Calculations on the gas-phase ligand exchange RuCl4 + AlH(CH3)2 → RuHCl3 + Al(CH3)2Cl with ωB97X-D3(BJ) (remark: a ground state's spin is unsure) yield a d(Ru–H) of the new bond in the first product of 1.52 Å, a Mayer bond index for the Ru-H bond formed in the first product of 0.95 and a Ru Hirshfeld charge (first product) of 0.44 e.